DFT results

Formula & System & Method & Formation enthalpy [eV] \\
\hline
MoS₂ & neutral sulfur-site vacancy (V_S) in a sheet, 36-atom supercell at +1.5% equibiaxial in-plane strain, sulfur-rich environment & LDA & 3.29 \\